First-principles data

Al_3 cluster on the bare buckled-dimer Si(100) surface in its p(2×2) cell, unreacted with the surface
functional: DFT (PBEsol)
remark: the same calculation in r2SCAN+rVV10 missed its lab check
energy of the heaped or upright form less the flat-lying form: 2.08 eV